| crystal | space group | case | functional | remark | result | observed |
|---|---|---|---|---|---|---|
| PtLa4Se3 | Cmmm | -1% uniaxial strain along [010] | PET-OMAD-S (machine-learned potential) | - | volume 27.3 Å³/atom | - |
| Mn3Cu2Zn3 | Immm | - | PBEsol | - | magnetic moment 1.10 μB/atom | - |
| CdNaPS4 | I-4 | - | TPSS | - | hole mass (harmonic mean over directions) 1.735 m_e | - |
| L12 FePt3 | Pm-3m | +0.8% biaxial strain in the (001) plane | SCAN+rVV10 | not the ground state | magnetic moment 1.13 μB/atom | unstrained FePt3 (disordered fcc, Fm-3m): saturation moment per atom = 1 μB (disordered by cold working, low temperature) |
| LaPdSi2 | Cmcm | - | vdW-DF | doubtful: it includes the strain energy of another functional's geometry | formation energy -0.71 eV/atom | - |
| Sn2ReMnNd2 | P-4m2 | at 3 GPa | MACE-MPA-0 (machine-learned potential) | - | volume 23.1 Å³/atom | - |
| PbSi8C | R3m | - | SCAN | doubtful: it includes the strain energy of another functional's geometry | formation energy 0.36 eV/atom | - |
| Ga4NP2As | Cm | -1.5% uniaxial strain along [001] | PBEsol | - | volume 18.0 Å³/atom | - |
| Zn5Hg2S4Se3 | R3m | - | HSE06 | - | lattice constant a 3.999 Å; lattice constant c 69.60 Å; density 5.649 g/cm³; mean distance to the nearest neighbour 2.430 Å | - |
| MnAu4Mg3 | I4/mmm | - | PBEsol+DMFT | - | largest lasting moment of a d shell in the paramagnet 3.689 μB; largest instantaneous moment of a d shell 3.783 μB | - |
| ilmenite NiTiO3 | R-3 | at 12 GPa | HLE17 | doubtful | electron effective mass 2.71 m_e | - |
| Al4Ni3Ru2W | P4mm | - | r2SCAN+rVV10 | doubtful: it includes the strain energy of another functional's geometry | formation energy -0.54 eV/atom | - |
| CoKCs2C6N6 | Fm-3m | - | WC | doubtful | hole mass (harmonic mean over directions) 7.377 m_e | - |
| rock-salt SnTe | Fm-3m | +1% uniaxial strain along [111] | r2SCAN | - | onset of strong absorption (10 per μm) 0.737 eV; reflectance at 589 nm 72.21 %; refractive index at 589 nm 2.962; extinction coefficient at 589 nm 5.191; refractive index at 193 nm 1.570; extinction coefficient at 193 nm 1.663 | unstrained SnTe (Fm-3m): refractive index = 6.5 (at 1000 nm, 298 K) |
| Ag6CdIn | P4/mmm | - | PET-OMat-S (machine-learned potential) | - | lowest optical phonon at the zone centre (negative if imaginary) 66.78 cm⁻¹ | - |
| CuMnGaS3 | P1 | spins up-up-down-down | TPSSh | - | largest spin moment on one atom 4.321 μB; energy relative to the parallel start -3.843 meV per Mn atom | - |
| CuCl2 | - | 2D form, -1.2% uniaxial strain in its plane, at right angles to a shortest lattice vector | HSE03 | - | magnetic moment 0.33 μB/atom | - |
| rutile NiF2 | - | - | mTASK | - | largest spin moment on one atom 1.809 μB | ordered moment = 2 μB (tetragonal, for Ni, 23 K) |
| Cu3ZrS4 | P-43m | -1.5% biaxial strain in the (001) plane | r2SCAN | - | volume 20.8 Å³/atom | - |
| FePSe | P21/c | +0.75% uniaxial strain along [001] | HSE06 | - | calculated band gap 1.12 eV | - |
| Cd3S2Se | P-4m2 | - | HSE06 | - | formation energy -0.74 eV/atom | - |
| Y3Cu2Pd2Ga4 | Cm | - | SevenNet-0 (machine-learned potential) | - | volume 18.8 Å³/atom | - |
| VNbCs2S4 | P-6m2 | - | PBEsol | - | density 5.319 g/cm³; mean distance to the nearest neighbour 2.673 Å; lattice constant a 3.434 Å; lattice constant c 16.45 Å; mean distance from the Cs site to its 6 nearest neighbours 3.312 Å | - |
| Hf5C4O | R-3m | -2% uniaxial strain along [11-20] | PET-MAD-S 1.6 (machine-learned potential) | - | volume 12.3 Å³/atom | - |